Simulation summary

At the DFT (PBEsol) level, the (001) surface of YNbO4 (P2/c) (7.9 Å film) shows an electron affinity of 3.65 eV.

At the HSE06@PBE level, the (0001) face of β-Si3N4 (P63/m) (7.2 Å thick) shows an electron affinity of 3.29 eV. Experimentally, Si3N4 (amorphous) has an electron affinity of 2.1 eV.